ZnPd₄Co (#123), at 3 gigapascals; v2-sregTM; magnetization M 0.43 μ_B/atom
FeIrPtGa (F-43m), on the lattice of FeIrNiGa; r2SCAN+rVV10; magnetization M 0.89 μ_B/atom
Eu₄Sb₂O (#139); TASK; magnetization M 4.00 μ_B/atom
spinel Ni₂GeO₄, at 2.5 gigapascals; DD-r2SCANH; magnetization M 0.57 μ_B/atom